{"formula": "Sc₅Co₄Cu", "sg": "P4/mmm", "case": "(110) surface, 8.7 Å slab", "xc": "hybrid DFT (HSE06)", "work function [eV]": 3.73}
{"formula": "MoFe₄", "sg": "I4/m", "case": "(100) surface, 9.6 Å slab", "xc": "DFT-PBEsol", "work function [eV]": 4.57}
{"formula": "AgCu₅", "sg": "Cmmm", "case": "(010) surface, 21.9 Å slab", "xc": "DFT (r2SCAN)", "work function [eV]": 4.42}
{"formula": "Mo₃RuCo₂Si₃", "sg": "P3m1", "case": "(112̄0) surface, 5.9 Å slab", "xc": "DFT-PBEsol", "work function [eV]": 4.47}
{"formula": "Ta₂AuAl", "sg": "I4/mmm", "case": "(100) surface, 5.8 Å slab", "xc": "DFT-PBEsol", "work function [eV]": 4.21}
{"formula": "Ti4SnC2Se", "sg": "P-6m2", "case": "(11-20) surface, 4.8 Å film", "xc": "DFT (LDA)", "work function [eV]": 4.07}
{"formula": "Au₃CuIn", "sg": "P2₁/c", "case": "(001) surface, 8.3 Å slab", "xc": "DFT-PBEsol", "work function [eV]": 4.57}
{"formula": "Zr₃NbN₄", "sg": "R3̄m", "case": "(112̄0) surface, 6.4 Å slab", "xc": "optB88-vdW", "work function [eV]": 3.22}
{"formula": "BaIn₃Bi", "case": "thin (100)-oriented layer, t ≈ 7 Å, outermost In atoms replaced with Pb", "xc": "DFT-PBEsol", "work function [eV]": 3.33}
{"formula": "Pt₂NiAg", "case": "thin (112̄0)-oriented layer, film thickness ~8 Å", "xc": "hybrid DFT (HSE06)", "remark": "doubtful", "work function [eV]": 4.52}
{"formula": "HfTiTaPd", "sg": "P4mm", "case": "(110) surface, 4.6 Å slab", "xc": "HISS", "work function [eV]": 3.98}
{"formula": "SrAgCu₂", "sg": "R3m", "case": "(112̄0) surface, 8.6 Å slab", "xc": "MS0", "work function [eV]": 3.42}
{"formula": "Fe2Co3", "sg": "R-3m", "case": "(0001) surface, 10.1 Å film", "xc": "DFT-PBEsol", "remark": "not the ground state", "work function [eV]": 5.25}
{"formula": "NbW₄Mo", "sg": "Cmm2", "case": "(100) surface, 9.5 Å slab", "xc": "HISS", "work function [eV]": 3.90}
{"formula": "MgRh₂Bi₄", "sg": "R3̄m", "case": "(101̄1) surface, 11.6 Å slab", "xc": "hybrid DFT (HSE06)", "work function [eV]": 4.10}
{"formula": "MgYZn", "sg": "P6̄2m", "case": "(101̄0) surface, 12.9 Å slab", "xc": "vdW-DF3-opt2", "work function [eV]": 3.35}
{"formula": "MnAu₅Cu₆", "sg": "Immm", "case": "(001) surface, 11.8 Å slab", "xc": "DFT (r2SCAN)", "work function [eV]": 4.74}
{"formula": "TiCo2Ge", "sg": "Fm-3m", "case": "(110) surface, 6.1 Å film", "xc": "DFT (r2SCAN)", "remark": "doubtful", "work function [eV]": 4.37}
{"formula": "AgZn₂Ga", "sg": "R3m", "case": "(112̄0) surface, 7.3 Å slab", "xc": "DFT (r2SCAN)", "work function [eV]": 4.14}
{"formula": "WTi₃Mo₂C₆", "sg": "C2/m", "case": "(100) surface, 4.6 Å slab", "xc": "DFT-PBEsol", "work function [eV]": 4.14}
{"formula": "Sr₃Mg₂Au₃Sn", "sg": "Amm2", "case": "(110) surface, 8.2 Å slab", "xc": "DFT (r2SCAN)", "work function [eV]": 2.89}
{"formula": "Y₃Pt", "sg": "Pnma", "case": "(001) surface, 16.1 Å slab", "xc": "vdW-DF2", "work function [eV]": 3.70}
{"formula": "Sc₅GeS₅", "case": "thin (100)-oriented layer, slab thickness of about 11 Å, indexed in the ordered cell, Sc atoms nearest the surface replaced with Y", "xc": "DFT (LDA)", "work function [eV]": 3.56}
{"formula": "RhPt", "sg": "I4₁/amd", "case": "(110) surface, 9.5 Å slab", "xc": "r2SCAN+SOC", "work function [eV]": 4.97}